Calculated properties

At the transition-state theory on r2SCAN+rVV10 level, the reaction PH2C(CH3)3(g) → PHC(CH3)3* + H* (dissociative adsorption; PHC(CH3)3 goes to the In atom and H to the As atom) at a threefold atom at the trench's edge and the dimer atom that it bears (bare In and bare As) on clean InAs(001) beta2(2x4) (surface cell area 2.96 nm²) (remark: this method missed its lab check on barriers) shows a log10(k/s⁻¹) from the adsorbed state at 400 °C of 4.0, a log10(k/s⁻¹) from the adsorbed state at 550 °C of 5.6 and a log10(k/s⁻¹) from the adsorbed state at 700 °C of 6.8.
According to PBE0-D3(BJ) on r2SCAN+rVV10 geometries, the reaction W-O + HF → W-F + H-O of one molecule with one W-O bond in amorphous WO3 network (at one 1.71 Å bond picked for a low transition state, with the attacked W bonded to 5 O, and the leaving O to 1 W) (remark: not checked against measurements; a learned potential made the glass; its cells are open ones, with large voids; the search is unsure in glasses with a metal) has a reactant complex energy with respect to the isolated molecule and the empty glass of -0.31 eV.
At the DD-RSH-CAM level, Sr on Zn's site in ZnTe (space group F-43m) (remark: spin-orbit coupling matters here, and is left out) shows a transition level (2+/0) above Ev of 0.35 eV and a transition level (2+/0) below Ec of 2.46 eV.
According to r2SCAN molecular dynamics, one impact of a neutral 25 eV He atom on Si(100)-(2×1), with one Cl on each dimer atom (incident along the normal, aimed at a point 0.1 Å from the highest Si atom, on a line that passes 0.75 Å from Cl 1.9 Å above the top and 0.10 Å from Si at the top, slab at 0 K, depths below the host's highest atom, negative above it) (remark: one trajectory, not a mean) has a projectile kinetic energy at 61.6 fs of 9.58 eV.
At the optB88-vdW//rev-vdW-DF2 level, the reaction Cu(acac)* → Cu(CH3C(O)CHC(CH2)O)* + H* on Al/Cu-terminated θ-CuAl2(101) (acac: acetylacetonate) (remark: the same calculation in rev-vdW-DF2 missed its lab check) shows an Ea from the adsorbed reactant of 1.16 eV.
According to HSE06 on r2SCAN geometries, an O atom (bonded to 1 In and 2 Ga; 2.38 Å from the defect) at an O vacancy (charge +2; the missing O was bonded to 3 Ga; nearest metals Ga at 1.9 Å, Ga at 2.1 Å, Ga at 2.4 Å, Ga at 3.1 Å and In at 3.3 Å) in amorphous In-Ga-O with In:Ga = 1:2 (remark: such values missed their lab check; a learned potential made the glass) has a nuclear quadrupole coupling constant C_Q of ¹⁷O of 4.39 MHz.
According to r2SCAN+rVV10, the etch step *Al + *OH + HCl(g) + H2O(g) → *Al-Cl + H2O(g) + H2O(g) (HCl turning OH into H2O, with H2O as the proton's relay) on AlN(0001), with OH on three in four of the top Al atoms and H2O on the rest (1.00 nm² cell) (remark: one edge is a state of the slab's back; other bonds change too; the polar slab has an unscreened field; the product has a lower form; the surface is metastable, as it has a lower form) has a highest occupied eigenvalue of the reacted slab, referenced to the vacuum level, with no gas-phase products present of -6.80 eV and a lowest unoccupied energy level of the slab relative to vacuum after the reaction step and removal of any gaseous product of -3.45 eV.
At the DFT-HSE06 level, a Sn–vacancy defect pair (SnGa–VO) in β-gallium sesquioxide (space group C2/m) (occupying the Ga(6 O, mean 2.00 Å) and O(4 Ga, mean 2.01 Å) sites, net magnetization 1 μB in charge state +2 and 0 μB in charge state +1, metastable configuration in charge states +2 and +1) (remark: one charge is never the lowest (negative U); the pair isn't bound at some charges; such energies were too low in their lab check) shows a vertical optical emission energy, conduction band to defect, charge +2 before capture of 0.56 eV and an E_abs for electron photoemission to the conduction band from q = +1 (vertical) of 3.02 eV.
According to RPBE//rev-vdW-DF2, TiI4(g) + 6 SiH3Cl(g) → TiSi2(s) + SiI4(g) + 3 SiH2Cl2(g) + 6 H2(g) (remark: this method missed its lab check, putting depositions too far uphill) has an E_elec(products) − E_elec(reactants) of 0.30 eV, a reaction free energy at 200 °C with each gas at 1 bar of -1.07 eV, a reaction free energy at 300 °C with each gas at 1 bar of -1.32 eV and a reaction free energy at 400 °C with each gas at 1 bar of -1.57 eV.
At the DD-r2SCAN level, Ni at an interstitial site (Ni(i)) in monoclinic hafnium(IV) oxide (space group P21/c) (μ_tot(q = -1) = 1 μB, μ_tot(q = -2) = 0 μB) (remark: one charge is never the lowest (negative U); a lower electronic state was found; the host also self-traps holes; such values missed their lab check) shows a vertical emission energy for radiative hole capture at charge state -2 of 3.81 eV.
According to rev-vdW-DF2, CH3CH2CH2 adsorbed on Al-terminated Ni2Al3(10-11) (remark: this method missed its lab check) has a formation energy (reference species: CH4(g), H2(g)) of 1.03 eV.
According to DFT-r2SCAN, an O atom (bonded to 2 In and 1 Zn; 2.95 Å from the defect) at an O vacancy holding two H (charge +2; as one H on metal and a hydroxyl; the missing O was bonded to 2 In, 1 Ga and 1 Zn; nearest metals Zn at 2.0 Å, In at 2.2 Å, In at 2.3 Å, Ga at 2.5 Å and In at 3.4 Å) in non-crystalline In–Ga–Zn oxide with [In]:[Ga]:[Zn] = 1:2:1 (remark: such values missed their lab check; a learned potential made the glass) has a nuclear quadrupole coupling constant C_Q of ¹⁷O of 4.76 MHz and a η (EFG) of 0.18.